DFT results

Hg1 S2 Zn1 (No. 160), ε_biax = +1% in the (0001) plane
functional: Stillinger-Weber (force field)
volume: 23 Å³/atom

SbNbO4 (P21/c)
functional: DFT (PBEsol)
density: 5.724 g/cm³
mean distance to the nearest neighbour: 1.936 Å
lattice constant a: 7.557 Å
lattice constant b: 5.372 Å
lattice constant c: 8.096 Å
β of the conventional cell: 100.3 °
experiment: SbNbO4 (stibiocolumbite, Pna21): density 5.728 g/cm³ (calculated from X-ray cell)

Se6 Sn2 V1 (No. 164)
functional: r²SCAN+rVV10
net magnetic moment: 0.1 μB/atom

O8 Sn3 Zr1 (No. 3)
functional: mBJ
calculated smallest direct gap: 4.172 eV